Calculated properties

the bcc-W Σ11[1-10](113) STGB with Si impurities (substituted for W, areal solute concentration 1.0 atoms/nm²) was studied in DFT-r2SCAN, where its shortest Si-W distance equals 2.50 Å, its Bader charge of the Si solute equals -0.52 e and its expansion normal to the boundary, relative to the clean one equals -0.04 Å.